| Crystal | Space group | Case | Method | Remark | Result |
|---|---|---|---|---|---|
| monoclinic HfO2 | P21/c | La on Hf's site next to Zr on Hf's site, charge +2, spin 3/2, about C1 symmetry, nucleus: Zr with 7 O at 2.05 to 2.19 Å, part of the defect, 7.86 Å from the atom with the most spin | PBEsol on HSE06 geometries | the isotropic part is numerically unsure by about 3 MHz; the isotropic part lacks core polarization | a_iso(⁹¹Zr) 3.41 MHz |
| cubic zirconium(III) nitride | Fm-3m | vacancy-mediated migration of La, substitutional on the Zr site, paired with V_Zr | r2SCAN | - | Bader charge on La at the saddle point 1.51 e; μ(La) at the transition state 0 μB; relaxation volume ΔV_rel at the transition state 15.2 Å3; minimum La-N distance at the transition state 2.40 angstrom |
| amorphous InGaZnO_x (In/Ga/Zn molar ratio 1/4/1) | - | O atom (bonded to 2 In, 1 Ga and 1 Zn; to 2 In and 1 Ga without the defect; 3.30 Å from the defect) at an O vacancy holding two H (charge +2; as one H on metal and a hydroxyl; the missing O was bonded to 2 Ga and 1 Zn; nearest metals Ga at 1.9 Å, Ga at 2.2 Å, Zn at 2.6 Å, Ga at 3.0 Å and Ga at 3.6 Å) | r2SCAN | not checked against measurements; a learned potential made the glass; without the cell's charged background, about 0.2 eV higher per unit of positive charge; with the core hole its sign may differ | initial-state ΔBE(O 1s) vs. the O mean in the defect-free film 0.24 eV; O 1s binding energy shift in the initial-state approximation, relative to the same atom without the defect 0.36 eV |
| hydrogenated a-Si containing 10 atomic percent hydrogen (represented by H12Si108) | - | reaction Si-H + NH3 → Si-NH2 + H2 of one molecule with one Si-H bond, single 1.5 Å Si–H bond, a low-TS choice, attacked Si with r(Si–H) = 1.50 Å and r(Si–Si) = 2.35, 2.36, 2.38 Å, leaving H linked to 1 Si | r2SCAN on r2SCAN+rVV10 geometries | barely checked against measurements; a learned potential made the glass; other bonds change too; probably about 0.2 eV too low, to judge by coupled cluster on molecules; the highest of 2 saddles; includes the molecule's move from another atom, where it may react more easily | barrier height from the molecule's lowest-energy configuration adjacent to the bond 1.95 eV |
| the aqueous cleavage of the Si-C bond of Si(OH)F2-CH3 (a cluster model of a low-k organosilicate) by OH⁻ with N(CH3)4⁺ | - | 3 further explicit waters, etchant at 1 mol/L, its parts already together, associative path | PBE0-D3(BJ)/SMD//B3LYP-D4 | this method missed its lab check; the change with temperature is unreliable | log10(k_Eyring/s⁻¹) per bond at 80 °C with 1 mol/L pre-associated etchant -7.9 |
| Si(110) with a monolayer of H (one on each outermost Si atom) | - | etch step (*Si)(*SiH)2Si• + ClF3(g) → (*Si)(*SiH)2SiF + ClF2(g) (the dangling bond taking F from ClF3), A_cell = 1.25 nm² | RPBE//r2SCAN+rVV10 | r2SCAN+rVV10 missed its lab check on barriers; a structure isn't fully relaxed; no saddle was found; other bonds change too; semilocal DFT tends to lower or remove radicals' barriers | overall Ea (max. rise from any state to a later one, incl. desorption) 1.93 eV |
| amorphous InGaZnO4 with 6.9 OH per nm² | - | band of the Ga-O stretch of OH bonded to Ga (one mode per cell) at the reacting site before the step O-SiH2(NHtBu)* + H2O → O-SiH2(OH)* + tBuNH2 (earlier: SiH2(NHtBu)2 binds at O-H and loses NHtBu as tBuNH2), 1.2 nm² cell | r2SCAN+rVV10 | not checked against measurements; one small patch, and a learned potential made the glass | out-of-plane IR intensity per cell 10 km/mol |
| gaseous NiF(iPr-amd)⁺ | - | quartet, cation of: (N,N'-diisopropylacetamidinato)fluoronickel | PBE0-D3(BJ)//ωB97X-D3(BJ) | the doublet is spin-contaminated, so the true gap may differ much; a ground state's spin is unsure | E_elec(S = 1/2) − E_elec(S = 3/2) 0.09 eV |
| silicon dangling bond with three oxygen back bonds near the interface between SiO2 and Si(001) (model 4) | - | 3.3 Å into the amorphous SiO2 from interface 1, total charge 0, reaction: Si• + H2O → Si-OH + H | r2SCAN | one path at one site in one model; the bonds that change differ from those named; a higher saddle may be missing; only one step of a longer route, starting from an intermediate; only H's modes are counted; not checked against measurements | change in forward barrier height due to zero-point energy, for hydrogen -0.229 eV; zero-point vibrational energy (ZPVE) correction to the forward barrier height, deuterium case -0.162 eV; ΔE_ZPE,rev (H) 0.014 eV; zero-point energy correction to the reverse barrier for deuterium 0.010 eV; ΔE_ZPE (reaction, H) -0.243 eV; ZPE correction to the reaction energy (D) -0.172 eV |
| SiH3SiH2 adsorbed on Ru/Si-terminated CsCl-type RuSi(110) precovered with 7.2 Cl per nm² | - | 0.97 nm² cell | RPBE//rev-vdW-DF2 | the same calculation in rev-vdW-DF2 missed its lab check on clean surfaces; the surface itself rearranges; an adsorbate has partly split | reaction energy of formation from gaseous SiH4 and gaseous H2 0.31 eV |
| substitutional In on an Hf site near the amorphous HfO2/amorphous InGaZn4O7 interface | - | layer: amorphous HfO2, distance from interface 2: 6.0 Å, bonded atoms: 6 O | HSE06 | one site in one model; involves a charge at which the stack's own anions bond to each other; this method missed its lab check; includes rebonding | configuration-coordinate difference ΔQ between the +1 and -1 charge states 11.0 amu^½ Å |
| amorphous Al2O3 on amorphous InGaZnO4 | - | Al atom (bonded to 3 O at 1.71 to 1.75 Å and 1 N at 2.05 Å; bonded to the added N; 2.1 Å into the amorphous Al2O3 from the interface) at an O vacancy with 2 N in place of 2 O beside it (charge +6; 0.1 Å into the amorphous Al2O3 from the interface) in a stack | HSE06 ΔSCF | atoms' shifts narrowly missed their lab check; one small model of the interface; includes a wider rearrangement of the stack; an unsure alignment; atoms move off their sites; the frozen core made Al's shifts 12% off in test molecules | Al 2p BE shift (reference: mean peak position inside the amorphous Al2O3, defect absent) 2.72 eV |
| hydroxylated α-cristobalite SiO2(101) (single silanols, 4.9 OH/nm²) | - | band of the torsion of OH bonded to Hf (mixed with the antisymmetric Zr-Cl stretch of Cl bonded to Zr; one mode per cell) at the reacting site after the step Hf-O-H* + ZrCl4 → Hf-O-ZrCl3* + HCl (earlier: HfCl4 binds at O-H and loses Cl as HCl, then H2O replaces the grafted group's Cl with OH, releasing HCl (three times)), 1.6 nm² per periodic cell | r2SCAN+rVV10 | the product may have lower forms; less sure, as it couples to atoms that were held | portion of the band attributable to the stated motion 51 % |
| theta-aluminum(III) oxide | C2/m | N–vacancy defect pair (NO–VAl), charge +1, spin 1/2, on the Al site with 4 O at a mean 1.77 Å and the O site with 3 Al at a mean 1.83 Å, about C1 symmetry, nucleus: O with 3 Al at 1.74 to 1.90 Å, 2.63 Å from the atom with the most spin | HSE06 | - | p-orbital spin population in the atom's PAW sphere 0.013 electrons |
| lone Nb adatom at a step of Cu(100) whose edge runs along a close-packed row | - | - | transition-state theory on RPBE with r2SCAN+rVV10's prefactor | the same calculation in r2SCAN+rVV10 missed its lab check on barriers; the adatom is metastable, as it's lower once it enters or rearranges the surface; functionals disagree on its spin | hopping rate per path for step descent at 25 °C 1.2e-06 s⁻¹; hopping rate per path for step descent at 100 °C 0.0063 s⁻¹; hopping rate per path for step descent at 250 °C 110 s⁻¹; hopping rate per path for step descent at 400 °C 24000 s⁻¹ |
| Na at an Ta site in a-Ta50Si20N30 | - | averaged over the different sites | PBEsol on r2SCAN geometries | not checked against measurements; a learned potential made the glass; only 2 sites gave a value; sites were chosen for an easy hop of the host's atom | impurity–vacancy binding energy with a neighboring V_Ta (positive values mean attraction) 0.32 eV |
| amorphous Ga2O3 (a-Ga2O3) | - | O atom (bonded to 3 Ga; 3.48 Å from the defect) at interstitial H (charge +1; as a hydroxyl; nearest metals Ga at 2.5 Å, Ga at 2.5 Å, Ga at 2.8 Å, Ga at 2.9 Å and Ga at 3.2 Å) | r2SCAN | not checked against measurements; a learned potential made the glass; includes a lasting rearrangement of the glass; without the cell's charged background, about 0.2 eV higher per unit of positive charge; with the core hole its sign may differ | initial-state ΔBE(O 1s) vs. the O mean in the defect-free film 0.33 eV; O 1s binding energy shift in the initial-state approximation, relative to the same atom without the defect -0.04 eV |
| MgZn7Se8 | F-43m | K on Zn's site, an ordered alloy, on the 4b site with 4 Se neighbours at a mean 2.47 Å, with the pure elements as reservoirs | HSE06 | a lower state may be missing; not checked against measurements | formation energy for EF in the middle of the band gap 1.53 eV; lowest-formation-energy charge state at midgap -1 e; defect formation energy ΔHD,q (q = +1, EF = EV) 2.03 eV; defect formation energy ΔHD,q (q = 0, EF = EV) 2.27 eV; defect formation energy ΔHD,q (q = -1, EF = EV) 2.78 eV |
| cubic Zn4SeS3 | P-43m | substitutional Mn on the Zn site (MnZn), atomically ordered alloy, each species in equilibrium with its pure elemental phase | HSE06 | a hybrid suits this metal reservoir poorly; not checked against measurements | formation energy for EF in the middle of the band gap -0.82 eV; lowest-formation-energy charge state at midgap 0.00 e; defect formation energy ΔHD,q (q = 0, EF = EV) -0.82 eV |
| monoclinic zirconium(IV) oxide | P21/c | F–N defect pair (FO–NO), charge +1, spin 1/2, on the O site with 3 Zr at a mean 2.09 Å and the O site with 3 Zr at a mean 2.09 Å, about C1 symmetry, nucleus: O with 3 Zr at 2.04 to 2.18 Å, 2.73 Å from the atom with the most spin | r2SCAN on HSE06 geometries | this charge is never the stable one; in a test radical the isotropic part was over 25% off the all-electron value | ¹⁷O Fermi contact term -16.5 MHz; anisotropic ¹⁷O hyperfine coupling constant b (A∥ = a + 2b) -7.17 MHz |
| hafnium zirconate | Pc | W–O defect pair (W_Hf–O_i), polar orthorhombic phase, Hf and Zr in alternate (001) planes, charge -1, spin 1/2, about C1 symmetry, nucleus: Hf with 7 O at 2.02 to 2.35 Å, 3.66 Å from the atom with the most spin | PBEsol on HSE06 geometries | - | atomic spin population (Voronoi partitioning) 0.006 electrons |
| (001)-oriented ferroelectric PbZr0.5Ti0.5O3 film (P4mm) sandwiched between short-circuited cobalt-terminated CoAl(001) electrodes | - | 16 cation planes thick, ending in (Zr,Ti)O2 below and PbO above, ordered alloy, CsCl-type CoAl strained to fit the film, abrupt single-domain model, polarized away from the top interface | RPBE on r2SCAN+rVV10 geometries | the same calculation in HSE06 missed its lab check; sensitive to spin; a band edge is near the Fermi level in r2SCAN+rVV10, so carriers may spill into the film | EC − EF at the interface that the polarisation points away from 1.32 eV; φBn at the interface where P points from the film into the electrode 0.05 eV; hole barrier height for polarization directed away from the interface 1.19 eV; hole Schottky barrier height with polarization pointing toward the interface 2.46 eV |
| amorphous InGaZnO_x (In/Ga/Zn molar ratio 1/1/4) | - | O atom (neighbours Zn at 1.91 Å (which has 4 O), Zn at 1.93 Å (3 O), Zn at 2.16 Å (4 O), In at 2.22 Å (6 O); 2.67 Å from the defect) at an O vacancy with one H 2.3 Å away (charge 0; as H on metal; the missing O was bonded to 1 In and 3 Zn; the metals nearest to the vacant site are Zn at 1.7 Å, Zn at 1.8 Å, Zn at 1.8 Å, In at 2.3 Å and Ga at 3.6 Å) | r2SCAN | not checked against measurements; a learned potential made the glass; it may ionize in a larger cell; this form is never the stable one in HSE06 | A_iso(¹⁷O) -11.8 MHz; principal ¹⁷O hyperfine coupling constant of smallest magnitude -3.2 MHz; intermediate-magnitude ¹⁷O A-tensor principal component -3.4 MHz; principal value of A(¹⁷O) with the largest magnitude -28.8 MHz |
| NF3 on the rutile SnO2 (110) surface, bare | - | adsorbed without dissociation, 0.78/nm² | RPBE-D3//r2SCAN+rVV10 | not checked against measurements; depends on the slab's thickness; at best metastable, as a reacted form is lower in r2SCAN+rVV10 | Ead (negative values indicate attraction to the surface) -0.20 eV |
| an O vacancy near the interface of Al2O3 on Si(001) | - | 0.5 Å into the amorphous Al2O3 from interface 2, the lower (001) face of Si against Al2O3, at a site bonded to 1 Al + 1 Si | HISS | one site in one model; a metastable level in HSE06; includes a wider rearrangement of the stack; not converged with the cell's size; a lower structure may be missing; the same calculation in HSE06 missed its lab check | +2/+1 trap level above the silicon valence band edge 0.66 eV |
| tetragonal strontium titanium trioxide | I4/mcm | Mg–vacancy defect pair (MgTi–VO), charge +1, spin 1/2, on the O site with 4 Sr and 2 Ti at a mean 2.49 Å, about C1 symmetry, nucleus: Sr with 11 O at 2.60 to 2.84 Å, 2.6 Å from the atom with the most spin | DD-PBE0 on HSE06 geometries | this charge is never the stable one; some of the distortion may be the host's own | electric quadrupole coupling constant of strontium-87 -28.8 MHz; atomic spin population (Voronoi partitioning) -0.004 electrons |
| wurtzite aluminium nitride | - | Ge–Zn defect pair (GeAl–ZnAl), charge -1, spin 1/2, about C1 symmetry, nucleus: Al with 4 N at 1.84 to 1.90 Å, 3.21 Å from the atom with the most spin | DD-PBE0 on HSE06 geometries | this charge is never the stable one; the isotropic part lacks core polarization | ²⁷Al Fermi contact coupling A_iso 22.6 MHz; b(²⁷Al) = (A∥ − A_iso)/2 2.14 MHz |
| OsAl | Pm-3m | neutral Al vacancy | RPBE on r2SCAN geometries | not checked against measurements; the vacancy reconstructs | defect formation energy with the Al chemical potential set to bulk Al 2.78 eV |
| SiC | F-43m | Mo on Si's site at the C core of the 90° Shockley partial, Burgers vector 1/6⟨112⟩, line along ⟨110⟩, glide plane (111), core structure: glide set, with the double-period reconstruction, one defect per 12.3 Å of line | r2SCAN | - | distance between Mo and its closest neighboring atom at the core, charge 0 1.82 angstrom; q_Löwdin(Mo) at the dislocation core, defect charge q = 0 1.05 e; core-centre distance of the minimum-energy site, charge 0 0.6 angstrom; percentage excess in Voronoi volume, in the pristine core, at its preferred site in charge state 0 5.1 % |
| cyclo[CH(SiI)CHCHCHCH](ads) → C5H5(ads) + SiI(ads) over Co/Si-terminated CoSi2 (110) | - | - | harmonic transition-state theory on optB88-vdW//rev-vdW-DF2 | the same calculation in rev-vdW-DF2 missed its lab check on barriers | log10 kf(200 °C) in s⁻¹ 7.2; log10 kf(300 °C) in s⁻¹ 8.5; log10 kf(400 °C) in s⁻¹ 9.3; log₁₀(k_−1/s⁻¹), reverse step, per site with θ = 1 for each reacting adsorbate, T = 300 °C 5.2 |
| TiCpCl3 adsorbed on Si-terminated C54-TiSi2(111) precovered with 8.8 Si per nm² | - | 1.36 nm² cell | rev-vdW-DF2 | this method missed its lab check on clean surfaces | adsorption energy, with more negative values meaning stronger binding -0.59 eV; shift in adsorption energy vs. the clean surface (positive if weaker) 0.01 eV |
| clean (110) facet of RuAl | - | ordered monolayer of the thiol C12H10S (R-SH → RS* + ½ H2, R = biphenyl-4-yl), molecular coverage 3.19 nm⁻², 2 per periodic cell | r2SCAN+rVV10 on rev-vdW-DF2 geometries | not checked against measurements; r2SCAN+rVV10's magnetism here may be an artefact | work function of the bare surface 4.81 eV |